Simulation summary

When Ag2CuRhO4 [P2/m] is calculated with r2SCAN, the C11 is 218 GPa, the C12 is 92.5 GPa, the C13 is 112 GPa, the C22 is 218 GPa, the C23 is 113 GPa and the C33 is 373 GPa.